Calculated properties

A substitutional La impurity at the Zn site (La_Zn) in cubic zinc sulfide (chemical potentials referenced to the elemental phases) was studied in DFT-HSE06 (remark: a hybrid suits this metal reservoir poorly; not checked against measurements), where its formation energy with the Fermi level at midgap equals -1.36 eV, its thermodynamically stable charge state at EF = E_VBM + Eg/2 equals 1 e and its charge-state +1 formation energy (EF at the VB maximum) equals -3.04 eV. Ca migration by the vacancy mechanism in NiAl (Pm-3m) (starting from Ca on Ni's site and a vacancy of Ni, whose lowest pair has Ca moved to Al's site, rich limits set by the pure elements or spontaneous vacancies, ignoring other compounds) was studied in RPBE on r2SCAN geometries (remark: the same calculation in r2SCAN missed its lab check; may not be converged with the cell's size; an upper bound; diffusion in real samples may be far faster), where its Q with thermal equilibrium vacancies (Ni-rich limit) equals 3.29 eV and its Q with thermal equilibrium vacancies (Al-rich limit) equals 2.25 eV. Within rev-vdW-DF2, the band of the Hf-O stretch of O bonded to Hf and two Zn (mixed with the symmetric Zn-O stretch of O bonded to Hf and two Zn; one mode per cell) at the reacting site before the step O-HfCl3* + H2O → O-HfCl2(OH)* + HCl (earlier: HfCl4 binds at O-H and loses Cl as HCl) on InGaZnO₄ (amorphous, surface OH: 6.9 nm⁻²) (lateral cell size 1.2 nm²) (remark: such values missed their lab check in r2SCAN+rVV10; one small patch, and a learned potential made the glass; other bonds also changed, which the equation doesn't show) is found to have a harmonic vibrational frequency of 685 1/cm. the aqueous cleavage of the Si-N bond of SiCl(OH)2-NHSiH3 (a cluster model of nitride with leftover Cl) by H2PO4⁻ (3 added explicit waters, c(etchant) = 1 mol/L, along the associative path) was studied in ωB97M-V/SMD//B3LYP-D4 (remark: this method missed its lab check), where its free energy of the product complex with respect to the isolated reactants at 25 °C equals -21.9 kJ/mol. solid In(py)Br3 (molecular crystal, space group Pbca, 8 formula units per primitive cell) was studied in r2SCAN-D4//rev-vdW-DF2 (remark: the same calculation in rev-vdW-DF2 missed its lab check on differences between like compounds; melting and decomposition are ignored; this method overstates metal-organics' vapor pressures, on average over tenfold), where its log10 of the vapor pressure in Pa at 100 °C equals 0.9. Co substituting for Si at the (101) twin boundary in MnP-type NiSi (1.98 solute atoms per nm²) was studied in PBEsol + Landauer transport (remark: the same calculation in r2SCAN missed its lab check on pure metals' clean boundaries; a lower structure may exist; what a magnetic solute adds depends strongly on the functional; may not be converged), where its spin-resolved specific resistance (spin up) equals 5.25 fΩ m² and its RA_↓ equals 6.28 fΩ m². the aqueous cleavage of the Si-N bond of Si(CH3)(NH2)2-NHSiH3 (a cluster model of SiCN) by water (helped by NH3) (3 further explicit waters, etchant at 1 mol/L, an alternative to the lowest path found, associative path) was studied in LC-ωPBE-D3(BJ)/SMD//B3LYP-D4 (remark: this method missed its lab check; ωB97M-V's Si-N barriers are far below those from measured etch rates), where its maximum Gibbs energy rise from the reactants or any minimum to a later transition state at 25 °C equals 80.6 kJ/mol. Within ωB97M-V//ωB97X-D3(BJ), the gas-phase oxidative addition Mo(CH2CHCHCH2)2 + H2 → MoH2(CH2CHCHCH2)2 (remark: this method missed its lab check on transition metals' reaction enthalpies) is found to have a ΔHr(T = 298 K) of -106.1 kJ/mol, a Gibbs free energy of the products relative to the reactants at 100 °C and 1 bar of -51.9 kJ/mol, a Gibbs free energy of the products relative to the reactants at 200 °C and 1 bar of -37.1 kJ/mol, a Gibbs free energy of the products relative to the reactants at 300 °C and 1 bar of -22.2 kJ/mol and a Gibbs free energy of the products relative to the reactants at 400 °C and 1 bar of -7.3 kJ/mol. Within DFT-r2SCAN, Si diffusing by the vacancy mechanism in N2 Ta1 Ti1 (I4₁/amd) (atomically ordered alloy, impurity substituting for nitrogen and paired with a vacant nitrogen site) (remark: this method missed its lab check) is found to have an activation energy of diffusion at a fixed vacancy concentration of 2.30 eV. Within DFT-r2SCAN, a freestanding NW (wire axis ∥ [100], D = 0.63 nm) of Al3 Ru2 (I4/mmm) (modeled as a periodic Al₄Ru₃ cell of 7 atoms) (remark: magnetic here, unlike the bulk, perhaps spuriously) is found to have an average bond length change upon relaxation from the ideal cut of -2.6 % and a maximum internuclear distance across the wire of 4.5 Å. Cu(P(CH3)3)(acac) adsorbed on Al/Cu-terminated θ-CuAl2(101) (acac: acetylacetonate) was studied in detailed balance with unit sticking on optB88-vdW//rev-vdW-DF2 (remark: the same calculation in rev-vdW-DF2 missed its lab check on binding energies; some starts fell apart, so it may be short-lived), where its log10 of the thermal desorption rate constant k_des in s⁻¹ at 200 °C equals -10.9, its log10 of the thermal desorption rate constant k_des in s⁻¹ at 300 °C equals -5.8 and its log10 of the thermal desorption rate constant k_des in s⁻¹ at 400 °C equals -2.2. An As–H defect pair (As_C–Hᵢ) in diamond (carbon) (spin-polarized, total moment 1 μB at charge state +1 and 0 μB at charge state 0, not the lowest-energy structure but a metastable one at charge state 0) was studied in DFT-r2SCAN (remark: the pair isn't bound at some charges), where its configuration coordinate displacement ΔQ for the +1/0 transition equals 0.46 amu^½ Å and its largest atom displacement on changing charge state, +1/0 equals 0.14 Å. Within DFT-r2SCAN, Br trapped at a vacancy of Al in CoAl (Pm-3m) (Br next to 8 Co and 6 Al, including the vacancy's formation, Br taken from Br2 gas, removed Al referred to the pure element) (remark: not checked against measurements; run without spin, though r2SCAN would give the crystal moments) is found to have an E_sol (no ZPE) of 6.18 eV and an E_sol (with ZPE) of 6.19 eV. the gas-phase EI fragmentation pathway Y(NCO)₃ + e⁻ → [Y(NCO)₂]⁺ + NCO + 2e⁻ was studied in ωB97M-V//ωB97X-D3(BJ) (remark: not checked against measurements), where its thermodynamic threshold (T = 0 K) equals 11.65 eV. A Mg–Cu defect pair (Mg_Hf–Cuᵢ) in baddeleyite-type hafnium oxide (in the q = -1 charge state) was studied in DFT-r2SCAN (remark: such values missed their lab check, which had only other elements), where its initial-state Hf 4f core-level shift ΔEB with respect to the perfect crystal for the atom at 3.1 Å from the defect centre equals -0.25 eV, its initial-state Hf 4f core-level shift ΔEB with respect to the perfect crystal for the atom at 3.3 Å from the defect centre equals -0.16 eV, its initial-state Hf 4f core-level shift ΔEB with respect to the perfect crystal for the atom at 3.5 Å from the defect centre equals -0.13 eV, its initial-state Hf 4f core-level shift ΔEB with respect to the perfect crystal for the atom at 3.8 Å from the defect centre equals -0.10 eV and its initial-state Hf 4f core-level shift ΔEB with respect to the perfect crystal for the atom at 4.2 Å from the defect centre equals -0.35 eV. Within r2SCAN+rVV10//rev-vdW-DF2, the reaction Rh(Cp)* → Rh(cyclo[CCHCHCHCH])* + H* on Al/Rh-terminated RhAl(110) precovered with 4.9 AlCl per nm² (simulation cell of 1.01 nm² in the surface plane) (remark: the same calculation in rev-vdW-DF2 missed its lab check on clean surfaces' barriers; an adsorbed state may be short-lived) is found to have an activation energy from the adsorbed reactant of 1.64 eV and an activation barrier for the back reaction starting from separately adsorbed products of 0.88 eV.